Simulation summary

At the r²SCAN level, Ba$_{2}$SrIn$_{3}$ in Cmmm, orthorhombic shows a reflectance at 450 nm of 63 %, a reflectance at 550 nm of 63 %, a reflectance at 633 nm of 60 % and a reflectance at 650 nm of 59 %. According to r²SCAN, PdGaF$_{5}$ in Immm, orthorhombic has a band-gap shift per unit pressure of -12.7 meV/GPa, a calculated bandgap volume deformation potential α$_{V}$ of 1.31 eV, a calculated volume deformation potential of the minimum direct band gap of 1.32 eV, a d ln μ/d ln V of the magnetic moment μ of 0.13 and a bulk modulus B of 103 GPa. According to r²SCAN+rVV10 shifted to the HSE06 gap, Nb$_{3}$TeBr$_{4}$Cl$_{3}$ in P3m1, trigonal has a calculated onset energy in excess of the band gap E$_{g}$ of 0.00 eV, an E$_{onset}$ (direct absorption, α = 10/μm) of 1.91 eV, an absorption coefficient at 589 nm from direct transitions of 4.3 per μm and an ideal solar cell efficiency for a 0.5 μm thick absorber with direct absorption only of 26.5 %. At the r²SCAN level, RaGd$_{2}$Si$_{3}$O$_{10}$ in P2$_{1}$/m, monoclinic shows a mean atomic volume of 14.1 Å^3/atom. According to r²SCAN+rVV10, Mg$_{2}$Al$_{2}$Te$_{2}$S$_{3}$ in P$\bar{3}$m1, trigonal has a shear modulus G of 21.5 GPa, a tensile modulus of 54.0 GPa, a lateral contraction ratio ν of 0.25, a density of 3.49 g/cm^3, a bulk modulus B of 34.1 GPa and a universal anisotropy of 1.3. According to HSE, TlHgBr$_{2}$F in P2$_{1}$/m, monoclinic has a calculated band-gap energy of 3.02 eV. At the r²SCAN+rVV10 shifted to the HSE06 gap level, K2Pd3PtSe6 in R-3m shows a RI (long-wavelength limit) of 3.07, a clamped-ion dielectric permittivity ε(∞) of 9.40, an index of refraction n for 589 nm light of 4.44, a long-wavelength Δn of 0.610, a birefringence value (Δn) at λ = 589 nm of 1.252 and an E$_{onset}$ (direct absorption, α = 1/μm) of 1.90 eV. According to r²SCAN, Rb$_{2}$LaAtO$_{6}$ in R$\bar{3}$m, rhombohedral has a zz component of the La electric-field-gradient tensor in its principal axis system of -1.25 ×10²¹ V/m², a quadrupole asymmetry parameter for lanthanum of 0.00, an absolute value of eQV_zz/h at the lanthanum nucleus of 6.24 MHz and a max. NQR freq. (La) of 1.34 MHz. At the r²SCAN+SOC level, Rb$_{2}$ZrTeS$_{2}$ in Cmcm, orthorhombic shows a spin splitting ΔE$_{VB}$ of 0.00 meV, a spin-splitting parameter α of the valence band of 0.00 eV Å, a conduction-band spin splitting of 0.00 meV and a spin-splitting coefficient α$_{CB}$ of 0.00 eV Å. At the r²SCAN+rVV10 level, Ba$_{2}$Ca$_{2}$BiSbN in I4mm, tetragonal shows a mean atomic volume of 31.1 Å^3/atom. According to r²SCAN+rVV10, Ba$_{2}$S$_{3}$ in Cm, monoclinic has an energy separation between the two highest valence bands of 0.26 eV. At the r²SCAN level, BaMgPdSn2 in P4/nmm shows an elastic stiffness C11 of 98.6 GPa, an elastic stiffness C12 of 24.3 GPa, an elastic stiffness C13 of 42.9 GPa, an elastic stiffness C33 of 86.8 GPa, an elastic stiffness C44 of 36.2 GPa and an elastic stiffness C66 of 25.5 GPa. According to r²SCAN, La$_{6}$Rh$_{3}$Te in P2$_{1}$/m, monoclinic has a mean Bader atomic volume of lanthanum of 26.9 Å3, a mean Bader atomic volume of rhodium of 33.6 Å3 and a mean Bader atomic volume of tellurium of 44.5 Å3. At the r²SCAN level, TiCoRhIr in Pmmm, orthorhombic shows a shear modulus G of 118 GPa, a tensile modulus of 304 GPa, a lateral contraction ratio ν of 0.29, a density of 12.4 g/cm^3, a bulk modulus B of 236 GPa and a universal anisotropy of 0.79. According to r²SCAN, Pd7AlGe2 in I4/mmm has a mean atoms-in-molecules (AIM) charge on Pd of -0.38 e, a mean atoms-in-molecules (AIM) charge on Al of 1.69 e and a mean atoms-in-molecules (AIM) charge on Ge of 0.50 e. According to r²SCAN, HfZrMnRh in P4mm, tetragonal has an absorptive part of the interband relative permittivity at 3 eV of 22 and an absorptive part of the interband relative permittivity at 5 eV of 12. At the r²SCAN level, V$_{5}$GeSi$_{2}$ in I4/mcm, tetragonal shows an absorptive part of the interband relative permittivity at 3 eV of 14 and an absorptive part of the interband relative permittivity at 5 eV of 8.1. At the r²SCAN+rVV10 level, C15H5BBr6F2N2 in C2/c shows an occupation n_2p per C atom of 2.6, an occupied C 2p band centre relative to the VBM of -5.09 eV, an occupation n_1s per H atom of 0.7, an occupied H 1s band centre relative to the VBM of -5.63 eV, an occupation n_2p per B atom of 1.0 and an occupied B 2p band centre relative to the VBM of -7.20 eV. At the r²SCAN+rVV10 level, CuHg$_{2}$GaSe$_{4}$ in I$\bar{4}$, tetragonal shows an occupation n_4p per Ga atom of 1.7, an occupation n_4p per Se atom of 4.8 and an occupied Se 4p band center relative to the Fermi level of -3.32 eV. At the r²SCAN+U level, BiMnVO5 in P-1 shows an elastic stiffness C45 of 20.8 GPa, an elastic stiffness C46 of 0.5 GPa and an elastic stiffness C56 of 6.0 GPa. At the r²SCAN+rVV10 level, BiCu2Te2 in P63/mmc shows a calculated band-gap energy of 0.00 eV. At the r²SCAN level, YAg$_{2}$Al$_{2}$ in I4/mmm, tetragonal shows a reflection dip wavelength λ$_{dip}$ of 460 nm and a dip reflectivity R$_{dip}$ of 36 %. According to r²SCAN, TiIrZn3 in P21/m has a mean Bader atomic volume of titanium of 10.3 Å3, a mean Bader atomic volume of iridium of 21.7 Å3 and a mean Bader atomic volume of zinc of 14.3 Å3. At the r²SCAN+rVV10 shifted to the HSE06 gap level, C$_{18}$H$_{18}$Cl$_{2}$O in P$\bar{1}$, triclinic shows an E$_{onset}$ (direct absorption, α = 1/μm) of 5.15 eV, a calculated onset energy in excess of the band gap E$_{g}$ of 0.04 eV, an E$_{onset}$ (direct absorption, α = 10/μm) of 5.34 eV, an absorption coefficient at 589 nm from direct transitions of 0.00 per μm and an ideal solar cell efficiency for a 0.5 μm thick absorber with direct absorption only of 0.0 %. According to r²SCAN, RhGaSn$_{3}$ in C2/m, monoclinic has a nearest-neighbour Rh–Ga distance of 2.49 Å and a nearest-neighbour Rh–Sn distance of 2.71 Å. At the r²SCAN level, Na$_{2}$YHgF$_{8}$ in P$\bar{1}$, triclinic shows a net magnetization of 0.00 μB/atom. According to r²SCAN+rVV10, Ba2Pt in R-3m has a reflection dip wavelength λ$_{dip}$ of 430 nm and a dip reflectivity R$_{dip}$ of 14 %. At the r²SCAN shifted to the HSE06 gap level, tetragonal BaO2 in I4/mmm shows a refractive index for 589 nm light polarised normal to the c axis of 1.79 and a n (E ∥ c, λ = 589 nm) of 1.93. Experiment gives BaO2 (I4/mmm) a refractive index of 1.775 (at 589 nm, middle principal value). At the r²SCAN+U level, Mg$_{2}$V$_{3}$O$_{8}$ in P6$_{3}$mc, hexagonal shows a magnetic moment at the V site of 0.81 μB. According to r²SCAN+rVV10 shifted to the HSE06 gap, C$_{14}$H$_{24}$N$_{2}$O$_{16}$S$_{2}$ in P$\bar{1}$, triclinic has an E$_{onset}$ (direct absorption, α = 1/μm) of 4.26 eV, a calculated onset energy in excess of the band gap E$_{g}$ of 0.06 eV, an E$_{onset}$ (direct absorption, α = 10/μm) of 4.26 eV, an absorption coefficient at 589 nm from direct transitions of 0.00 per μm and an ideal solar cell efficiency for a 0.5 μm thick absorber with direct absorption only of 0.0 %. According to r²SCAN, Ca$_{2}$AuAl$_{7}$ in P4mm, tetragonal has a N(E$_{F}$) with SOC of 0.24 per eV per atom. At the r²SCAN level, Cu$_{2}$FeInS$_{4}$ in I$\bar{4}$2m, tetragonal shows a calculated direct band gap of 0.40 eV.